DFT results

Task: estimate the harmonic transition-state theory on r2SCAN+rVV10//rev-vdW-DF2 result for the reaction Ru(CH2CHCHCH2)(PhEt)* → Ru(PhEt)* + CH2CHCHCH2* on Ru(0001) precovered with 1.3 PhEt per nm² (1.59 nm² cell, PhEt: ethylbenzene) (remark: the same calculation in rev-vdW-DF2 missed its lab check on clean surfaces' barriers; an adsorbate's ring lies on the surface, and has nearly left its metal; the barrier may be far too high, as the path may not begin at the reactant's lowest pose; DFT didn't follow the whole path; may be too fast, as any rise to the separated fragments isn't counted).
Answer: log10 of the forward rate constant in s⁻¹ (200 °C) 7.6, log10 of the forward rate constant in s⁻¹ (300 °C) 8.4 and log10 of the forward rate constant in s⁻¹ (400 °C) 9.0

Q: What does harmonic transition-state theory on optB88-vdW//rev-vdW-DF2 give for the reaction HI* → H* + I* on Ir(111) precovered with 1.9 hfac per nm² (1.61 nm² cell, hfac: hexafluoroacetylacetonate) (remark: the same calculation in rev-vdW-DF2 missed its lab check on clean surfaces' barriers; the saddle is mainly another motion than the bond's breaking)?
A: The log10 of the forward rate constant in s⁻¹ (200 °C) is 12.0, the log10 of the forward rate constant in s⁻¹ (300 °C) is 12.1, the log10 of the forward rate constant in s⁻¹ (400 °C) is 12.2 and the log10 of the backward rate constant in s⁻¹ (300 °C, per site at unit coverages) is 0.0.

Q: What does harmonic transition-state theory on RPBE//rev-vdW-DF2 give for cyclo[CH2CH2CH2CH2CH2CH2]* → cyclo[CH2CH2CH2CH2CH2CH]* + H* on Rh(100) (remark: the reactant is unbound in this method, so this means little)?
A: The log10 of the forward rate constant in s⁻¹ (200 °C) is 6.0, the log10 of the forward rate constant in s⁻¹ (300 °C) is 7.1 and the log10 of the forward rate constant in s⁻¹ (400 °C) is 7.9.

Q: What does harmonic transition-state theory on optB88-vdW//rev-vdW-DF2 give for Al(acac)(CH3)(ads) → Al(CH3)(ads) + acac(ads) on Mo(111) (acac: acetylacetonate) (remark: the same calculation in rev-vdW-DF2 missed its lab check on barriers)?
A: The log10 of the forward rate constant in s⁻¹ (200 °C) is -1.5, the log10 of the forward rate constant in s⁻¹ (300 °C) is 1.3, the log10 of the forward rate constant in s⁻¹ (400 °C) is 3.3 and the log10 of the backward rate constant in s⁻¹ (300 °C, per site at unit coverages) is 2.9.